DFT results

hybrid DFT (HSE06) run on LiSiON (P3m1) finished: calculated minimum direct band gap = 6.57 eV
r²SCAN+rVV10 run on Cs4KThP3 (C2/m) finished: volume = 41.0 Å³ per atom